First-principles data

* double perovskite Ba₂YSbO₆ (Fm-3m): r2SCAN meta-GGA E_f -2.95 eV/atom
* ScMn6Si6 (P6/mmm): r2SCAN meta-GGA E_f -0.43 eV/atom
* Ba₃Pt₄As₄ (Immm): r2SCAN meta-GGA E_f -0.99 eV/atom
* InGeCl₃ (R3c): r2SCAN meta-GGA E_f -0.93 eV/atom